Simulation summary

- ordered W0.5Mo0.5S2 (Pmma): r2SCAN+rVV10 E_f -0.96 eV/atom
- AuGe7V16O48 (P-1): r2SCAN+U E_f -2.16 eV/atom
- NaC (Immm): r2SCAN+rVV10 E_f 0.02 eV/atom; vs experiment: Na2C2 (I41/acd): formation enthalpy = 17.18 kJ/mol, or 0.04451 eV/atom (298 K)
- TiNb2Se6 (P-3m1): r2SCAN+rVV10 E_f -1.11 eV/atom
- Rb2UBr6 (P2_1/c): r2SCAN+U E_f -1.86 eV/atom
- Cu2PtI3 (Imm2): r2SCAN E_f 0.06 eV/atom
- OsRh15Ge8 (Pm): LDA E_f -0.43 eV/atom
- AgZnMn4Se8 (F-43m): r2SCAN E_f -0.68 eV/atom
- Ni2SnSb (P-6m2): r2SCAN E_f -0.26 eV/atom
- TaNbO5 (P2_1/m): r2SCAN E_f -2.98 eV/atom
- CsNb4O10 (P2_1/c): r2SCAN E_f -2.82 eV/atom
- HgHf2Zr2N3 (P6_3/mmc): r2SCAN E_f -1.51 eV/atom
- RuIrSiP (Pmn2_1): r2SCAN E_f -0.63 eV/atom
- Ag4CuAl2F12 (P-1): r2SCAN+rVV10 E_f -2.42 eV/atom
- GdAg15Al7[BO3(OH)](BO4)7 (P1): HSEsol E_f -1.83 eV/atom
- Ba2Cu(AsO4)2 (C2/m): r2SCAN+U E_f -2.14 eV/atom
- Cu2CdSiTe4 (Pc): r2SCAN E_f -0.22 eV/atom
- LiSr2TaN3F (Pbca): r2SCAN E_f -1.84 eV/atom
- Li2Nb4O11 (C2/c): r2SCAN E_f -2.80 eV/atom
- Ti3InB (Pm-3m): r2SCAN E_f -0.47 eV/atom
- AgSc15O16(SeO3)8 (P1): r2SCAN E_f -2.59 eV/atom
- Zr2TeI2 (P-62c): rev-vdW-DF2 E_f -0.92 eV/atom
- Li2CN2 (I4/mmm): r2SCAN E_f -0.77 eV/atom
- CsKNaBP2 (P4/nmm): r2SCAN E_f -0.52 eV/atom